Calculated properties

When Na3Ag3ZnCl8 (R-3m) is calculated with r²SCAN, the occupation n_4d per Ag atom is 9.9, the VBM-referenced center of mass of the occupied Ag 4d partial DOS is -1.47 eV, the occupation n_3d per Zn atom is 10, the VBM-referenced center of mass of the occupied Zn 3d partial DOS is -5.77 eV, the occupation n_3p per Cl atom is 5.7 and the VBM-referenced center of mass of the occupied Cl 3p partial DOS is -2.56 eV.
When Bi2(SO4)3 (R-3c) is calculated with r²SCAN, the absolute value of eQV_zz/h at the sulfur nucleus is 0.709 MHz and the highest nuclear quadrupole resonance frequency of sulfur is 0.372 MHz.
We ran r²SCAN on Ce2CoGa9Ge2 (P4/nmm) and found that its first-neighbor distance r(Co–Ga) is 2.45 Å, its first-neighbor distance r(Ga–Ge) is 2.45 Å, its closest Ga–Ga contact distance is 2.54 Å and its first-neighbor distance r(Ce–Ge) is 2.98 Å.
When LiTl2IrO6 (C2/m) is calculated with r²SCAN, the μ_0M_s is 0.19 T and the P(E_F) is -11 %.